{"compound": "Mg6Ga2N", "space_group": "Fm-3m", "method": "DFT-r2SCAN", "crystal density [g/cm³]": 3.151, "avg. NN distance r_NN [Å]": 2.317, "unit-cell parameter a [Å]": 8.577, "avg. distance from Ga to its 12 NNs [Å]": 3.032}
{"compound": "Ga5P2As3", "space_group": "R3m", "method": "DFT-r2SCAN", "crystal density [g/cm³]": 4.858, "avg. NN distance r_NN [Å]": 2.396, "unit-cell parameter a [Å]": 3.945, "unit cell dimension c [Å]": 48.34, "Ga-site bond length averaged over the 4 nearest neighbours [Å]": 2.417}
{"compound": "Ag2GaScS4", "space_group": "I-4", "method": "DFT-r2SCAN", "crystal density [g/cm³]": 4.166, "avg. NN distance r_NN [Å]": 2.372, "unit-cell parameter a [Å]": 5.732, "unit cell dimension c [Å]": 11.13, "Sc-site bond length averaged over the 4 nearest neighbours [Å]": 2.456}
{"compound": "Ba6S5", "space_group": "C2/m", "method": "DFT-r2SCAN", "crystal density [g/cm³]": 4.096, "avg. NN distance r_NN [Å]": 3.178, "unit-cell parameter a [Å]": 7.879, "cell length b [Å]": 13.64, "unit cell dimension c [Å]": 7.875, "conventional unit cell angle β [°]": 109.5}
{"compound": "Cd4MgTe5", "space_group": "R-3m", "method": "DFT-r2SCAN", "crystal density [g/cm³]": 6.636, "avg. NN distance r_NN [Å]": 3.023, "unit-cell parameter a [Å]": 4.280, "unit cell dimension c [Å]": 52.62, "Cd-site bond length averaged over the 6 nearest neighbours [Å]": 3.040}
{"compound": "Co2TiSi2", "space_group": "I4/mmm", "method": "DFT-r2SCAN", "crystal density [g/cm³]": 5.868, "avg. NN distance r_NN [Å]": 2.321, "unit-cell parameter a [Å]": 3.627, "unit cell dimension c [Å]": 9.549, "Ti-site bond length averaged over the 16 nearest neighbours [Å]": 2.903}
{"compound": "Cd3PbSe4", "space_group": "R3m", "method": "DFT-HSE06", "crystal density [g/cm³]": 5.686, "avg. NN distance r_NN [Å]": 2.695, "unit-cell parameter a [Å]": 4.375, "unit cell dimension c [Å]": 45.47, "Pb-site bond length averaged over the 4 nearest neighbours [Å]": 2.954}
{"compound": "CoFBr", "space_group": "P21/m", "method": "r2SCAN+rVV10", "crystal density [g/cm³]": 4.723, "avg. NN distance r_NN [Å]": 2.184, "unit-cell parameter a [Å]": 5.612, "cell length b [Å]": 3.477, "unit cell dimension c [Å]": 6.018, "conventional unit cell angle β [°]": 109.0}